Relaxed structures from a DFT study of S on O's site next to Zr on Si's site in SiO2 (P3221)

They can include metastable forms and reference structures, such as a clean host or a free molecule. Learned potentials proposed many of the starting structures, and made any amorphous part.

A periodic cell (O95SSi47Zr, charge -2), relaxed in HSE06:
144
Lattice="-12.2981 4.2602 0 -2.4596 -12.7805 0 7.3788 4.2602 10.8321" pbc="T T T"
Si -6.218 -10.463 0.008
Si -8.51 -6.234 -0.001
Si -11.039 -2.045 0.01
Si -6.135 -1.964 0.002
Si -1.128 -1.993 0.064
Zr -13.631 -6.325 0.214
O -6.987 -6.042 0.504
O -2.196 -6.007 0.628
O -11.732 -6.03 0.728
O -9.588 -1.808 0.663
O -4.693 -1.729 0.664
O -7.211 2.623 0.685
O -4.971 -9.944 0.811
O -12.039 2.42 0.837
O -4.846 1.655 1.001
O -2.246 -2.495 1.112
O -9.599 1.645 1.057
O -4.602 -6.749 1.153
O -12.049 -2.533 1.16
O -7.126 -2.503 1.153
O -9.32 -6.719 1.291
Si -3.696 -10.686 1.611
Si -6.079 -6.529 1.748
Si -1.22 -6.585 1.783
Si -8.577 -2.296 1.816
Si -3.675 -2.251 1.802
Si -6.195 2.015 1.774
Si -10.825 -6.591 1.912
Si -10.954 1.866 1.901
O -2.067 0.741 2.2
S 0.825 0.913 2.237
O -1.707 -7.992 2.387
O -6.636 -7.873 2.422
O -4.177 -3.649 2.43
O -11.496 0.424 2.411
O -6.774 0.654 2.406
O -9.065 -3.68 2.462
O -11.165 -8.01 2.569
O -6.054 -5.395 2.9
O -3.669 -9.707 2.975
O -1.136 -5.491 2.98
O -8.504 -1.201 2.993
O -3.609 -1.182 2.999
O -5.958 3.074 2.958
O -10.827 -5.495 3.124
O -10.647 2.75 3.191
Si -2.66 0.041 3.495
Si -2.619 -8.672 3.553
Si -7.523 -8.537 3.592
Si -0.163 -4.355 3.59
Si -5.087 -4.309 3.585
Si -7.568 -0.046 3.614
Si -9.94 4.239 3.56
Si -9.928 -4.302 3.677
O -3.492 -7.479 4.21
O -1.042 -3.146 4.189
O -8.464 -7.425 4.278
O -10.853 -3.162 4.339
O -5.994 -3.202 4.311
O -3.579 1.064 4.347
O -8.495 0.971 4.409
O -1.587 -0.606 4.54
O -6.502 -0.672 4.645
O -1.629 -9.295 4.668
O -4.145 -4.993 4.699
O -8.853 3.569 4.658
O -4.104 3.623 4.734
O -8.919 -4.867 4.803
O 0.737 -4.95 4.788
O 1.695 0.897 4.779
Si -3.595 -6.363 5.34
Si -1.128 -1.957 5.284
Si -8.508 -6.295 5.422
Si -6.06 -2.014 5.399
Si -8.515 2.243 5.409
Si -3.601 2.255 5.421
Si 1.314 -6.283 5.468
Si 1.39 2.244 5.535
O -7.034 -6.129 6.039
O -2.144 -6.089 5.971
O 0.281 -1.714 6.018
O -7.043 2.47 6.043
O -4.63 -1.754 6.073
O -9.561 -1.713 6.141
O -2.142 2.504 6.055
O 2.757 2.75 6.256
O -2.165 -2.43 6.435
O -4.578 -6.891 6.506
O 0.304 -6.764 6.63
O -7.1 -2.423 6.552
O 2.75 -2.423 6.596
O -4.584 1.835 6.634
O -7.084 6.066 6.583
O 0.323 1.894 6.704
Si -6.015 -6.627 7.177
Si -1.18 -6.505 7.188
Si -3.578 -2.257 7.182
Si 1.283 -2.178 7.192
Si -6.066 2.034 7.228
Si -8.513 -2.189 7.276
Si -1.164 2.064 7.257
Si 3.795 2.095 7.293
O -4.057 -3.66 7.817
O -6.602 0.657 7.848
O -1.673 -7.868 7.886
O -8.987 -3.588 7.914
O 0.723 -3.539 7.859
O -1.667 0.679 7.908
O 3.249 0.706 7.901
O -4.099 4.81 7.871
O -1.209 -5.285 8.237
O -5.898 -5.493 8.293
O 1.348 -1.045 8.345
O 3.858 -5.329 8.428
O -3.471 -1.156 8.353
O -6.045 3.163 8.39
O -1.167 3.207 8.402
O 3.972 3.131 8.513
Si -5.085 -4.259 8.927
Si -0.272 -4.187 8.95
Si -2.596 0.003 9.041
Si -7.565 0.149 9.046
Si 2.283 0.072 9.025
Si -5.063 4.259 9.042
Si -0.186 4.318 9.026
Si 2.425 -8.469 9.111
O -6.128 -3.169 9.416
O 3.726 -2.932 9.528
O -1.196 -3.05 9.622
O 1.327 1.21 9.65
O -1.076 5.513 9.611
O 1.485 -7.329 9.723
O -3.577 1.11 9.673
O -5.93 5.443 9.698
O 0.556 -4.904 10.106
O -4.237 -4.827 10.186
O -1.662 -0.58 10.22
O 3.177 -0.526 10.233
O -4.156 3.6 10.196
O 0.703 3.678 10.21
O 5.844 3.68 10.241
O -6.683 -0.268 10.289
Si 3.722 -1.938 10.8
Si -1.24 6.578 10.813

A periodic cell (O95SSi47Zr, charge -1, net moment 1 μB), relaxed in HSE06:
144
Lattice="-12.2981 4.2602 0 -2.4596 -12.7805 0 7.3788 4.2602 10.8321" pbc="T T T"
Si -1.175 -1.987 0.089
Si -11.043 -1.903 0.122
Si -6.032 -1.95 0.061
O -2.174 -6.469 0.295
O -4.639 -10.291 0.628
O -12.09 -5.959 0.598
O -7.03 2.495 0.639
O -11.996 2.649 0.601
O -7.171 -6.057 0.661
O -9.578 -1.669 0.746
O -4.589 -1.707 0.737
O -2.21 -11.051 1.139
O -9.649 -6.818 1.106
O -4.679 -6.792 1.084
O -4.605 1.696 1.104
O -9.505 1.888 1.12
O -7.093 -2.437 1.17
O -2.114 -2.525 1.296
O -12.075 -2.388 1.262
Si -1.349 -6.693 1.668
Si -11.095 -6.513 1.744
Si -10.997 1.998 1.714
Si -3.661 -10.824 1.795
Si -6.108 -6.531 1.776
Si -8.538 -2.21 1.849
Si -6.036 1.962 1.792
Si -3.591 -2.24 1.893
O -11.525 0.562 2.1
O -1.691 -8.13 2.342
O -11.679 -7.874 2.369
O -9.047 -3.623 2.428
O -1.731 0.582 2.441
O -6.575 -7.91 2.46
O -4.143 -3.633 2.462
O -6.547 0.59 2.461
O -1.774 -5.544 2.665
O -10.943 -5.407 2.896
O -6.007 -5.396 2.916
O -3.608 -9.746 2.99
O 1.357 -1.238 2.981
O -8.414 -1.127 3.032
O -5.937 3.075 2.953
O -3.536 -1.15 3.08
Zr -0.483 -4.301 3.537
Si -2.616 -8.618 3.572
Si -7.51 -8.54 3.61
Si -10.01 -4.272 3.552
Si -5.057 -4.293 3.605
Si -10.046 4.22 3.573
Si -7.468 0.009 3.661
Si -2.623 0.037 3.674
O -3.526 -7.454 4.206
O -8.477 -7.416 4.225
O -10.985 -3.16 4.168
O -5.96 -3.143 4.279
O 1.299 1.048 4.284
O -8.301 1.215 4.309
O -3.582 1.197 4.259
O -1.523 -3.014 4.611
O -9.067 -4.933 4.683
O -8.996 3.689 4.676
O -1.704 -9.224 4.755
O -4.154 -4.965 4.751
O -6.561 -0.653 4.821
O -4.139 3.67 4.811
O -1.681 -0.431 4.892
S 1.426 -4.395 5.099
Si 1.399 -6.392 5.429
Si -8.54 -6.281 5.367
Si -3.609 -6.344 5.369
Si -5.989 -2.024 5.437
Si 1.255 2.185 5.426
Si -8.477 2.364 5.423
Si -3.633 2.284 5.451
Si -1.233 -1.82 5.604
O -2.166 -6.083 6.03
O -7.086 -6.035 6.022
O -9.423 -2.455 6.036
O -4.522 -1.717 6.031
O 2.718 2.434 6.049
O 0.306 -1.65 6.069
O -2.184 2.527 6.106
O -7.035 2.646 6.085
O -4.636 -6.851 6.511
O 0.309 -6.9 6.526
O -7.085 6.027 6.534
O 2.818 -2.265 6.63
O 0.254 1.726 6.609
O -4.636 1.784 6.615
O -6.892 -2.579 6.654
O -2.086 -2.095 6.951
Si -6.064 -6.523 7.177
Si -1.111 -6.54 7.166
Si -8.393 -2.487 7.236
Si 1.319 -2.146 7.221
Si 3.773 2.029 7.195
Si -3.64 -2.088 7.332
Si -1.189 2.013 7.267
Si -6.089 2.067 7.254
O -1.648 -7.879 7.884
O -4.106 -3.521 7.883
O -6.677 0.699 7.862
O -1.783 0.686 7.949
O 3.304 0.679 7.922
O -4.169 4.935 7.894
O 0.843 -3.486 7.968
O -8.733 -3.779 8.135
O 3.788 -5.43 8.156
O -5.907 -5.378 8.296
O -0.997 -5.357 8.257
O 3.871 3.208 8.286
O 1.332 -0.998 8.365
O -1.048 3.136 8.415
O -6 3.163 8.429
O -3.794 -0.968 8.487
Si -7.657 -0.041 8.911
Si -5.024 -4.234 8.995
Si -0.132 -4.224 9.001
Si 2.343 0.039 9.043
Si -0.107 4.279 9.043
Si 2.35 -8.53 9.07
Si -2.718 0.066 9.11
Si -5.08 4.313 9.071
O 3.554 -3.269 9.513
O 1.417 -7.316 9.57
O -6.018 -3.175 9.68
O -1.141 -3.164 9.672
O -6.026 5.439 9.733
O -1.049 5.417 9.674
O -3.577 1.21 9.825
O 1.467 1.18 9.756
O -4.037 -4.844 10.112
O -6.763 -0.703 10.083
O 3.272 -0.702 10.132
O 0.748 -4.879 10.189
O -1.757 -0.659 10.183
O -4.131 3.706 10.214
O 0.841 3.675 10.204
O 5.491 3.596 10.364
Si 3.668 -2.161 10.682
Si 1.298 -6.263 10.786
Si -6.157 -2.015 10.789
Si -1.235 -2.041 10.817
Si -1.102 6.566 10.803

A periodic cell (O95SSi47Zr, charge +1, net moment 1 μB), relaxed in HSE06:
144
Lattice="-12.2981 4.2602 0 -2.4596 -12.7805 0 7.3788 4.2602 10.8321" pbc="T T T"
Si -1.11 -1.895 0.005
Si -11.02 -1.978 0.091
Si -6.042 -2.045 0.059
O -2.141 -6.336 0.462
O -11.942 2.789 0.5
O -4.625 -10.317 0.591
O -12.027 -6.029 0.639
O -7.1 -6.014 0.635
O -4.574 -1.875 0.748
O -9.568 -1.723 0.736
O -7.062 2.522 0.684
O -2.188 -11.051 1.145
O -4.639 -6.879 1.053
O -9.558 -6.797 1.126
O -4.614 1.737 1.084
O -9.538 1.772 1.073
O -12.009 -2.547 1.24
O -7.08 -2.481 1.203
O -1.991 -2.411 1.355
Si -10.994 2.105 1.637
Si -1.247 -6.83 1.715
Si -6.039 -6.492 1.746
Si -3.65 -10.824 1.771
Si -11.008 -6.549 1.775
Si -6.028 2.008 1.808
Si -8.533 -2.24 1.855
Si -3.545 -2.157 1.919
O 0.516 -3.503 2.033
O -1.701 -8.238 2.334
O -11.548 -7.922 2.414
O -1.71 0.575 2.425
O -6.566 -7.784 2.53
O -9.032 -3.631 2.491
O -6.542 0.632 2.476
O -3.696 -3.623 2.636
O -5.797 -5.261 2.765
O -1.499 -5.758 2.895
O -10.9 -5.44 2.939
Zr -1.151 -3.884 2.944
O 1.39 -1.199 2.929
O -3.647 -9.768 2.99
O -8.438 -1.118 3.009
O -5.895 3.127 2.957
O -3.557 -1.046 3.063
Si -2.643 -8.664 3.586
Si -7.514 -8.466 3.637
Si -9.988 -4.302 3.599
Si -4.883 -4.267 3.612
Si -7.474 0.01 3.638
Si -9.997 4.224 3.583
Si -2.632 0.143 3.677
O -3.52 -7.462 4.202
O -8.53 -7.376 4.246
O -10.985 -3.184 4.217
O -5.78 -3.064 4.168
O 1.328 1.062 4.241
O -3.579 1.314 4.223
O -8.396 1.146 4.297
O -1.504 -2.833 4.487
S 0.919 -4.447 4.659
O -9.042 3.636 4.736
O -1.724 -9.237 4.775
O -4.094 -4.988 4.798
O -9.079 -4.891 4.795
O -6.558 -0.649 4.79
O -4.139 3.764 4.847
O -1.727 -0.334 4.928
Si -3.607 -6.4 5.41
Si 1.362 -6.39 5.419
Si -8.565 -6.282 5.429
Si -5.98 -2.02 5.391
Si 1.259 2.164 5.415
Si -8.523 2.284 5.431
Si -3.621 2.368 5.455
Si -1.248 -1.715 5.613
O -9.453 -2.012 6.007
O 2.722 2.416 6.038
O -7.095 -6.074 6.052
O -2.168 -6.143 6.076
O -4.565 -1.71 6.088
O 0.291 -1.634 6.069
O -7.093 2.555 6.112
O -2.166 2.563 6.113
O -4.648 -6.884 6.539
O -6.98 -2.664 6.486
O 0.322 -6.742 6.579
O 2.737 -2.453 6.569
O 0.26 1.674 6.582
O -4.623 1.837 6.599
O -7.098 6.011 6.6
O -2.112 -2.171 6.885
Si -6.077 -6.555 7.209
Si -1.14 -6.56 7.24
Si -8.418 -2.428 7.171
Si 1.283 -2.215 7.211
Si 3.731 1.979 7.211
Si -3.651 -2.137 7.346
Si -6.077 2.044 7.254
Si -1.174 1.986 7.25
O 0.728 -3.615 7.79
O -1.571 -7.959 7.897
O -8.945 -3.764 7.904
O -4.108 -3.577 7.88
O -6.561 0.634 7.86
O -1.767 0.632 7.888
O 3.243 0.611 7.898
O -4.162 4.905 7.951
O -5.943 -5.393 8.315
O -8.357 -1.244 8.251
O 3.776 3.146 8.328
O -1.088 -5.406 8.362
O 1.368 -1.155 8.422
O -6.029 3.145 8.437
O -1 3.074 8.431
O -3.737 -1.04 8.521
Si -7.518 -0.068 8.947
Si 2.264 -8.521 8.987
Si -5.037 -4.261 9.006
Si -0.161 -4.244 8.988
Si -2.675 0.038 9.084
Si 2.339 -0.044 9.057
Si -0.053 4.212 9.055
Si -5.092 4.269 9.1
O 1.367 -7.313 9.548
O 3.723 -3.252 9.522
O -1.088 -3.112 9.648
O -6.004 -3.163 9.676
O -3.549 1.208 9.74
O -0.971 5.376 9.674
O 1.432 1.077 9.766
O -6.021 5.413 9.789
O -4.073 -4.895 10.13
O 0.792 -4.85 10.144
O -6.631 -0.663 10.157
O 3.309 -0.714 10.162
O -1.709 -0.621 10.195
O 0.892 3.602 10.219
O 5.498 3.629 10.261
O -4.188 3.652 10.28
Si 3.74 -2.167 10.709
Si 1.299 -6.247 10.763
Si -6.096 -2.029 10.821
Si -1.173 -2.006 10.816
Si -1.093 6.522 10.797

A periodic cell (O95SSi47Zr, charge +2), relaxed in HSE06:
144
Lattice="-12.2981 4.2602 0 -2.4596 -12.7805 0 7.3788 4.2602 10.8321" pbc="T T T"
Si -6.265 -10.431 0
Si -8.458 -6.361 0.04
Si -6.127 -1.949 0.006
Si -3.739 -6.205 0.071
Si -1.164 -2.033 0.064
S -2.486 -11.006 0.191
O -6.971 -6.251 0.61
O -2.213 -6.022 0.552
O -4.662 -1.717 0.624
O -11.709 -5.876 0.656
O -9.558 -1.982 0.652
O -7.199 2.649 0.666
O -12.088 2.637 0.798
O -5.034 -9.835 0.867
O -12.13 -2.625 1.008
O -9.625 1.808 1.002
O -4.831 1.739 1.069
O -7.075 -2.512 1.188
O -2.23 -2.496 1.173
O -9.4 -6.791 1.269
O -4.573 -6.759 1.328
Si -3.931 -10.599 1.731
Si -1.23 -6.496 1.741
Si -3.689 -2.249 1.794
Si -10.987 2.034 1.81
Si -6.225 2.05 1.8
Si -10.865 -6.553 1.887
Si -6.072 -6.591 1.911
Si -8.525 -2.353 1.85
O -1.933 0.729 2.23
O -11.475 -7.93 2.436
O -1.74 -7.862 2.401
O -4.224 -3.629 2.42
O -11.463 0.6 2.372
O -6.772 0.672 2.418
O -9.008 -3.731 2.521
O -6.571 -7.925 2.657
O -1.074 -5.354 2.848
O -3.437 -9.746 2.972
O -6.107 -5.373 2.963
O -8.517 -1.196 2.967
O 1.506 -1.208 3.042
O -3.608 -1.149 2.978
O -6.064 3.129 2.985
O -10.871 -5.487 3.083
Si -0.124 -4.243 3.529
Si -2.672 0.041 3.507
Si -2.571 -8.543 3.599
Si -5.105 -4.284 3.598
Si -7.592 -0.039 3.604
Si -7.613 -8.552 3.723
Si -9.975 -4.296 3.686
Si -9.856 4.203 3.666
O -10.974 -3.145 4.204
O -1.017 -3.059 4.153
O -3.597 -7.502 4.257
O -8.559 -7.399 4.334
O -5.983 -3.164 4.344
O -8.548 1.024 4.338
O -3.589 1.111 4.287
O 1.501 1.076 4.309
O -1.536 -0.507 4.51
O -1.559 -9.151 4.687
O -4.117 -4.959 4.676
O 0.749 -4.898 4.707
O -6.559 -0.638 4.697
O -8.882 3.566 4.804
O -9.082 -4.864 4.896
O -4.358 3.523 4.946
Si -1.037 -1.858 5.221
Si -3.623 -6.326 5.36
Si 1.269 -6.274 5.352
Si -6.074 -1.986 5.422
Si 1.372 2.259 5.393
Si -8.564 -6.269 5.49
Si -8.548 2.14 5.493
Si -3.706 2.163 5.5
O -2.132 -6.131 5.92
O -9.544 -1.801 5.935
O 0.381 -1.611 5.929
O -7.066 -6.053 6.03
O -4.639 -1.717 6.14
O -2.249 2.476 6.103
O 2.792 2.501 6.095
O -7.124 2.106 6.267
O -2.054 -2.246 6.416
O 0.283 1.84 6.51
O -4.601 -6.762 6.564
O 0.321 -6.729 6.572
O 2.701 -2.502 6.648
O -7.094 -2.393 6.602
O -4.618 1.531 6.71
O -7.054 6.047 6.711
Si -1.171 -6.537 7.143
Si -3.482 -2.294 7.085
Si -8.595 -2.239 7.145
Si -6.048 -6.466 7.198
Si 1.229 -2.164 7.188
Si -1.137 2.088 7.194
Si 3.762 2.045 7.295
Si -6.036 1.852 7.4
O -3.77 -3.774 7.633
O 0.585 -3.511 7.78
O -1.628 -7.906 7.857
O 3.243 -7.84 7.884
O -1.58 0.682 7.894
O -4.105 4.989 7.946
O 3.25 0.673 7.968
O -1.232 -5.35 8.232
O 3.653 -5.27 8.224
O -5.939 -5.221 8.231
O 1.292 -1.049 8.35
O -3.391 -1.218 8.409
O -6.422 0.525 8.421
O -5.954 3.122 8.369
O -1.098 3.193 8.357
O 3.778 3.223 8.398
Si -4.861 -4.17 8.777
Si -0.317 -4.224 8.904
Si 2.331 -8.492 9.05
Si -2.357 -0.066 9.031
Si -4.988 4.23 9.044
Si -0.152 4.328 9.012
Si 4.452 -4.26 9.121
O -5.491 -2.699 9.097
Si 2.226 0.061 9.052
O -1.244 -3.129 9.644
O 1.285 1.219 9.649
O -1.06 5.53 9.576
O 3.608 -3.066 9.708
O 1.525 -7.328 9.804
O -3.583 0.796 9.758
Zr -5.051 -1.009 9.871
O -5.878 5.255 9.881
O 0.603 -4.887 10.033
O -3.974 3.432 10.02
O -4.165 -4.755 10.098
O 5.739 3.531 10.099
O -1.497 -0.662 10.226
O 0.689 3.693 10.234
O 3.069 -0.594 10.27
O 5.177 -5.124 10.404
Si -1.207 6.628 10.747
Si -3.609 2.114 10.822

A periodic cell (O95SSi47Zr, charge +3, net moment 1 μB), relaxed in HSE06:
144
Lattice="-12.2981 4.2602 0 -2.4596 -12.7805 0 7.3788 4.2602 10.8321" pbc="T T T"
Si -13.484 -6.3 0.005
Si -3.665 -6.199 0.08
Si -1.173 -2.164 0.161
O -4.652 -1.637 0.501
O -12.022 -6.055 0.614
O -7.095 -6.046 0.589
O -4.613 -10.253 0.654
O -7.13 2.466 0.657
O -9.598 -1.78 0.76
O -2.324 -5.803 0.985
O -12.114 -2.532 0.991
O -9.549 -6.8 1.053
O -7.054 -2.359 1.115
O 0.148 -2.208 1.078
O -9.55 1.579 1.09
O -2.178 -11.104 1.159
O -4.669 -6.782 1.195
O -4.635 1.857 1.162
O -2.311 -2.683 1.321
Si -10.981 -6.545 1.733
Si -3.81 -2.077 1.745
Si -3.632 -10.837 1.788
Si -1.167 -6.678 1.801
Si -6.159 -6.584 1.767
Si -8.496 -2.244 1.828
Si -6.094 2.021 1.809
Si -10.842 1.819 1.98
O -1.724 -8.078 2.314
O -11.49 -7.914 2.411
O -6.655 -7.942 2.439
O -4.289 -3.517 2.436
O -6.538 0.6 2.443
O -1.742 0.557 2.396
O -8.868 -3.683 2.453
O -11.071 0.326 2.846
O -10.87 -5.383 2.853
O -6.116 -5.428 2.928
O -3.55 -9.795 3.017
Zr -2.22 -4.181 3.049
O -8.416 -1.148 3.019
O -3.64 -1.082 2.965
O -6.079 3.115 2.994
O -1.02 -5.655 3.076
O 1.564 -1.284 3.066
Si -9.921 -4.282 3.518
Si -2.572 -8.662 3.574
Si -7.601 -8.519 3.62
Si -5.245 -4.285 3.563
Si -7.429 -0.02 3.628
Si -2.681 0.08 3.61
Si -9.857 4.233 3.63
O -10.844 -3.033 4.031
O -3.466 -7.476 4.219
O -8.508 -7.326 4.205
O -3.619 1.23 4.194
O -3.897 -4.947 4.322
O -1.36 -3.018 4.256
O -8.347 1.116 4.32
O 1.47 1.06 4.298
S 1.348 -4.106 4.411
O -6.051 -3.259 4.435
O -1.564 -9.198 4.698
O -8.852 3.668 4.747
O -9.168 -4.868 4.809
O -6.493 -0.69 4.753
O -1.784 -0.533 4.802
O -4.217 3.689 4.813
Si -3.62 -6.322 5.305
Si 1.425 -6.291 5.258
Si -8.603 -6.257 5.404
Si 1.363 2.216 5.421
Si -8.428 2.29 5.449
Si -3.638 2.308 5.405
Si -6.065 -2.029 5.517
Si -1.231 -1.885 5.465
O -7.161 -5.944 6.042
O -2.257 -5.871 5.994
O 0.271 -1.71 6
O -2.15 2.529 5.972
O -9.541 -1.883 6.118
O -4.577 -1.861 6.076
O -7.007 2.495 6.144
O 2.771 2.507 6.146
O 0.19 -6.515 6.226
O -4.743 -6.624 6.375
O 2.758 -2.41 6.533
O 0.296 1.754 6.529
O -4.558 1.749 6.606
O -7.081 5.959 6.581
O -7.071 -2.441 6.692
O -2.13 -2.447 6.667
Si -1.184 -6.418 7.078
Si -1.162 2.025 7.145
Si -6.146 -6.456 7.174
Si 1.296 -2.192 7.172
Si -3.6 -2.256 7.302
Si -5.998 1.975 7.284
Si 3.796 1.976 7.273
Si -8.525 -2.25 7.35
O -1.678 -7.828 7.675
O 0.808 -3.616 7.752
O -1.677 0.648 7.802
O -6.535 0.595 7.912
O 3.271 0.601 7.924
O -4.168 4.948 7.857
O -4.072 -3.646 7.955
O 3.357 -7.88 8.087
O -5.996 -5.376 8.349
O -1.029 -5.383 8.283
O -1.089 3.189 8.265
O 3.771 -5.284 8.397
O -3.582 -1.087 8.396
O 1.355 -1.125 8.374
O 3.961 3.073 8.447
O -5.917 3.077 8.461
Si -0.095 -4.248 8.939
Si -0.146 4.342 8.863
Si -2.585 0.033 8.983
Si 2.277 0.012 9.04
Si -5.01 4.26 9.047
Si -5.081 -4.259 9.055
Si -7.503 0.032 9.07
Si 2.391 -8.587 9.175
O -1.06 5.488 9.532
O -6.053 -3.126 9.646
O -1.042 -3.124 9.584
O -3.478 1.202 9.625
O 1.327 1.175 9.623
O 1.411 -7.476 9.79
O 3.996 -3.004 9.759
O -6.002 5.31 9.795
O 0.785 3.725 10.029
O 0.846 -4.905 10.071
O -1.647 -0.614 10.123
O -6.639 -0.649 10.236
O -4.029 3.7 10.199
O -4.252 -4.909 10.278
O 3.154 -0.575 10.277
O 5.712 3.502 10.403
Si -1.162 -2.015 10.745
Si 1.24 2.354 10.702
Si 1.315 -6.245 10.831
Si -3.598 2.272 10.803
Si -1.175 6.482 10.796

A periodic cell (O95SSi47Zr, charge +3, net moment 1 μB), relaxed in HSE06:
144
Lattice="-12.2981 4.2602 0 -2.4596 -12.7805 0 7.3788 4.2602 10.8321" pbc="T T T"
Si -8.466 -6.354 0.026
Si -3.742 -6.193 0.065
Si -1.145 -1.989 0.075
O -2.218 -6.017 0.543
O -7.002 -6.253 0.644
O -4.659 -1.718 0.624
O -4.903 -9.963 0.736
O -11.833 -5.838 0.7
O -9.564 -1.962 0.666
O -7.148 2.611 0.653
O -12.055 2.659 0.794
O -12.145 -2.646 0.961
O -9.591 1.81 1.04
O -4.757 1.782 1.137
O -9.48 -6.77 1.198
O -7.077 -2.533 1.162
O -2.215 -2.454 1.176
O -4.58 -6.783 1.3
Si -1.223 -6.486 1.724
Si -3.934 -10.659 1.8
Si -8.514 -2.353 1.846
Si -3.688 -2.255 1.791
Si -10.968 2.039 1.821
Si -6.196 2.051 1.822
Si -6.068 -6.606 1.913
Si -10.911 -6.534 1.884
O -1.917 0.685 2.279
O -11.505 -7.919 2.427
O -1.732 -7.849 2.393
O -4.207 -3.649 2.399
O -11.464 0.61 2.372
O -6.716 0.665 2.438
O -9.003 -3.729 2.518
O -6.533 -7.97 2.634
O -1.055 -5.352 2.831
O -3.354 -9.757 2.93
O -6.08 -5.401 2.977
O -8.483 -1.195 2.961
O -3.627 -1.167 2.993
O -6.072 3.145 2.996
O -10.867 -5.484 3.086
O 1.501 -1.206 3.059
Si -0.118 -4.24 3.53
Si -2.529 -8.527 3.609
Si -5.077 -4.3 3.591
Si -7.564 -0.043 3.609
Si -2.696 0.001 3.559
Si -7.593 -8.547 3.717
Si -9.971 -4.289 3.685
Si -9.853 4.202 3.676
O -10.978 -3.139 4.188
O -1.027 -3.069 4.16
O -3.589 -7.532 4.278
O -8.502 -7.354 4.299
O -5.947 -3.174 4.34
O -8.518 1.028 4.337
O -3.591 1.115 4.296
O 1.506 1.075 4.324
O -1.566 -0.534 4.565
O -1.519 -9.149 4.681
O -4.076 -4.969 4.66
O 0.752 -4.895 4.711
O -6.548 -0.651 4.716
O -8.861 3.571 4.8
O -9.086 -4.849 4.907
O -4.349 3.53 4.948
Si -1.036 -1.89 5.249
Si 1.27 -6.276 5.343
Si -3.609 -6.332 5.368
Si -6.055 -2.003 5.422
Si 1.401 2.265 5.404
Si -8.539 -6.252 5.481
Si -8.527 2.146 5.49
Si -3.689 2.178 5.507
O -2.116 -6.142 5.925
O -9.533 -1.813 5.914
O 0.389 -1.638 5.935
O -7.057 -6.007 6.051
O -2.22 2.491 6.08
O 2.824 2.501 6.101
O -4.625 -1.717 6.152
O -7.103 2.111 6.272
O -2.04 -2.288 6.456
O 0.308 1.865 6.52
O -4.594 -6.726 6.579
O 0.338 -6.74 6.574
O -7.076 -2.425 6.603
O 2.727 -2.498 6.651
O -4.587 1.558 6.733
O -7.028 6.005 6.68
Si -1.154 -6.548 7.149
Si -8.585 -2.257 7.115
Si -3.477 -2.298 7.102
Si -6.041 -6.436 7.216
Si 1.249 -2.178 7.19
Si -1.121 2.102 7.186
Si 3.796 1.994 7.278
Si -6.01 1.893 7.402
O -3.806 -3.747 7.693
O 0.632 -3.538 7.784
O -1.623 -7.912 7.862
O 3.238 -7.832 7.895
O 3.26 0.623 7.933
O -1.573 0.681 7.856
O -4.094 5.006 7.945
O -1.203 -5.363 8.244
O 3.681 -5.272 8.194
O -5.948 -5.207 8.28
O -3.395 -1.207 8.426
O 1.289 -1.064 8.355
O -6.395 0.545 8.438
O 3.841 3.136 8.421
O -5.95 3.15 8.384
O -1.102 3.191 8.364
Si -4.872 -4.165 8.844
Si -0.29 -4.23 8.904
Si 2.323 -8.514 9.04
Si -2.332 -0.046 9.013
Si 2.228 0.056 9.035
Si -0.151 4.327 9.017
Si 4.448 -4.216 9.053
Si -4.987 4.271 9.05
O -5.511 -2.693 9.231
O -1.215 -3.126 9.63
O 1.306 1.234 9.619
O -1.062 5.53 9.582
O 3.611 -3.058 9.693
O -3.555 0.825 9.742
O 1.443 -7.372 9.757
Zr -5.013 -0.938 9.867
O -5.879 5.326 9.855
O 0.633 -4.886 10.05
O -3.988 3.472 10.044
O -4.152 -4.757 10.146
O -1.48 -0.65 10.205
O 5.766 3.628 10.156
O 0.693 3.697 10.238
O 3.064 -0.587 10.267
O 5.123 -5.158 10.394
S 4.685 -6.716 10.754
Si 1.103 -6.209 10.795
Si -3.603 2.143 10.818
Si 1.257 2.307 10.827
Si -1.182 6.615 10.768
